First-principles data

Crystal  Symmetry  Method  Calculated energy gap [eV]
RuPt2Ag  P4/mmm  hybrid DFT (HSE06)  0.00